First-principles data

- TiMnTe4 in C2/m, no. 12, pressure: 8 GPa: MS1 density of states within about 0.2 eV of the Fermi level 0.410 states/eV per atom, spin polarisation near the Fermi level 33.96 %, largest spin moment on one atom 3.354 μB
- A15 Nb3Ir: HSE density of states within about 0.2 eV of the Fermi level 0.270 states/eV per atom
- Y3Ta2N5O2 in I4/mmm, no. 139, pressure: 15 GPa: HSE computed smallest direct gap 1.310 eV
- Sc5Sb4S in Immm: r²SCAN energy of formation -1.3 eV/atom
- Au4AgSb in C2/m, no. 12: GGA-PBEsol energy of formation 0.0 eV/atom
- PtPd in Pmmn, no. 59: GGA-PBEsol transverse speed of sound in a polycrystal 1.948 km/s, elastic Debye temperature 267.1 K
- Mn3FeGe2F12 in C2, no. 5, lattice fixed to that of Mn3FeSn2F12: r²SCAN computed band gap 1.2 eV
- B1 MgS: r²SCAN+D4 energy relative to the P3m1 structure -50.07 meV/atom
- ZrS3 in P2_1/m, no. 11, +6.75% [001]/[010] shear strain: r²SCAN computed smallest direct gap 1.495 eV; vs lab value: unstrained ZrS3 (ZrSe3 type, P21/m): smallest direct gap = 2.57 eV (single crystal, E perpendicular to b, optical absorption)
- FePtF6 in P-31c, no. 163: MACE-MPA-0 (machine-learned potential) shear modulus (Hill average) 19.07 GPa, Young's modulus (Hill average) 50.38 GPa, elastic constant C11 59.33 GPa, elastic constant C12 29.93 GPa, elastic constant C13 44.67 GPa, elastic constant C33 85.80 GPa
- BeFe2Si in Fm-3m, no. 225: DFT-LDA net moment 0.0 μB/atom
- FeGe2SeTe2 in C2/m: PBEsol+DMFT (remark: doubtful: the cell's symmetry or starting geometry may have kept it from a lower structure) largest lasting moment of a d shell in the paramagnet 2.762 μB, largest instantaneous moment of a d shell 2.872 μB
- Al2PSb in I-42d, no. 122, uniaxial [100] strain of -1.6%: M06-2X computed smallest direct gap 3.757 eV
- RhNi in I4_1/amd, no. 141: r²SCAN volume 12 Å³/atom
- Ag4AlGa3Se8 in C2, no. 5: GGA-PBEsol energy of formation -0.5 eV/atom
- scheelite LuNbO4 in I4_1/a, no. 88, +1.6% (001) biaxial strain: SevenNet-l3i5 (machine-learned potential) energy relative to the unstrained cell 6.111 meV/atom, mean in-plane stress, positive in tension 4.856 GPa